[DFT-r2SCAN] tetragonal LaFe4Sn6 (space group I-42m), tin-119 Mössbauer spectra: ⟨δ⟩ relative to CaSnO3 or SnO2 = 2.15 mm/s